{"compound": "Sc2Se3", "space_group": "C2/m, no. 12", "method": "DFT (PBEsol)", "bulk modulus B0 [GPa]": 52}